Computed values

Compound & Space group & Case & Functional & Remark & Result \\
\hline
bare Ru(0001) & - & reaction Ru(tmm)(CO)3 → C7H5O3Ru* + H* (by C-H scission; Ru(tmm)(CO)3 = tricarbonyl(trimethylenemethane)ruthenium) at a full inhibitor layer of trimethylamine (bound by NMe3 → C3H8N* + ½ H2; 3.2 per nm²), 1.57 nm² cell & r2SCAN+rVV10 & - & Bader atomic charge of the Ru atom taking part in the reaction, at the transition state 0.11 e; Bader atomic charge of the C atom taking part in the reaction, at the transition state -0.36 e; Bader atomic charge of the H atom taking part in the reaction, at the transition state -0.04 e \\
CsCl-type CaHg & Pm$\bar{3}$m, no. 221 & after r2SCAN structural relaxation & PBEsol & - & v$_{F}$ (Fermi-surface average) 8.77 ×10⁵ m/s \\
monoclinic hafnium oxide & P2$_{1}$/c, no. 14 & $\mathrm{Ni_{Hf}}$ center, M$_{tot}$ = 1 μ_B at q = -1, M$_{tot}$ = 2 μ_B at q = -2 & HSE06 & the spin is unsure & offset ΔQ of the potential energy curve minima for charge states -1 and -2 2.26 amu^½ Å; maximum atomic displacement between charge states -1 and -2 0.25 Å \\
the gas-phase dissociative ionization e⁻ + (CF3)2CHOH → CF3CHCF3 + OH⁺ + 2 e⁻ & - & parent molecule: hexafluoroisopropanol & CCSD(T)//ωB97X-D3(BJ) & - & thermochemical reaction threshold ΔE(0 K) 17.01 eV \\
the reaction Rh(Me-amd)(CO)2* + H* → Rh(CO)2* + HMe-amd* on Si-terminated MnP-type RhSi(011) (axes b < a < c) & - & HMe-amd: N,N'-dimethylacetamidine, Me-amd: N,N'-dimethylacetamidinate & harmonic transition-state theory on r2SCAN+rVV10//rev-vdW-DF2 & the same calculation in rev-vdW-DF2 missed its lab check on barriers & log₁₀(k$_{1}$/s⁻¹), forward step, per site with θ = 1 for each adsorbed reactant, T = 200 °C 7.4; log₁₀(k$_{1}$/s⁻¹), forward step, per site with θ = 1 for each adsorbed reactant, T = 300 °C 8.3; log₁₀(k$_{1}$/s⁻¹), forward step, per site with θ = 1 for each adsorbed reactant, T = 400 °C 9.0; log10 of the reverse rate constant in s⁻¹ at 300 °C, per site at unit coverages 3.0 \\
surface reaction AlHF_ads → AlH_ads + F_ads on single-crystal Rh(111) & - & - & RPBE//rev-vdW-DF2 & a bond is so stretched that an adsorbate may be little more than its pieces & transition-state energy relative to the adsorbed reactant 2.45 eV \\
polar Pca2₁ Hf$_{0.5}$Zr$_{0.5}$O$_{2}$ with cation-site fractions of 12.5% La and 6.25% W & - & stress-free, Hf$_{13}$Zr$_{13}$La$_{4}$W$_{2}$O$_{64}$ SQS supercell, one configuration & r2SCAN+rVV10 & - & La effective coordination number 6.8; average first-shell bond length of La 2.385 Å; Hf effective coordination number 6.5; average first-shell bond length of Hf 2.131 Å; Zr effective coordination number 6.4; average first-shell bond length of Zr 2.143 Å \\
wurtzite beryllium oxide & P6$_{3}$mc, no. 186 & $\mathrm{B_{Be}}$ center, charge +1, atom: Be with 4 O at 1.63 to 1.72 Å, 2.7 Å from the defect & PBEsol ΔSCF on r2SCAN geometries & such values missed their lab check, which had only other elements & E$_{B}$(Be 1s) − E$_{B}$(Be 1s, perfect crystal) 0.80 eV \\
HfCl$_{2}$ adsorbed on the Si-terminated HfSi(210) surface (b < c < a) & - & - & rev-vdW-DF2 & this method missed its lab check & formation energy referenced to solid Hf and gas-phase HCl and H$_{2}$ -4.09 eV \\
Si(100) (2×1) surface with two H per dimer, one on each dimer atom & - & reaction Si-H* + Hf(NEtMe)4 → Si-NEtMe* + HfH(NEtMe)3 (ligand's swap with surface hydrogen), lateral cell area of 1.18 nm² & RPBE//r2SCAN+rVV10 & not checked against measurements; crowded by its periodic images & forward reaction barrier from the adsorbed state 1.49 eV; transition state energy with respect to the isolated reactants 2.15 eV; E$_{a}$,rev (from adsorbed products) 0.17 eV \\
wurtzite GaN with Lu on 50% of the cation sites & - & stress-free, one quasi-random Ga24Lu24N48 cell & r2SCAN+rVV10 & - & Ga effective coordination number 3.9; average first-shell bond length of Ga 1.977 Å; Lu effective coordination number 4.0; average first-shell bond length of Lu 2.185 Å; N effective coordination number 3.7; average first-shell bond length of N 2.056 Å \\
reaction Mo(N(CH3)2)4(g) + 8/3 AlH3(N(CH3)3)(g) → Mo(s) + 8/3 AlH2(N(CH3)2)(g) + 8/3 N(CH3)3(g) + HN(CH3)2(g) + 1/2 H2(g) + 1/6 N2(g) + 2/3 CH4(g) & - & - & optB88-vdW//rev-vdW-DF2 & this method missed its lab check, putting depositions too far uphill & ΔE$_{elec}$ of reaction -0.35 eV; reaction free energy at 200 °C with each gas at 1 bar -3.26 eV; reaction free energy at 300 °C with each gas at 1 bar -3.84 eV; reaction free energy at 400 °C with each gas at 1 bar -4.42 eV \\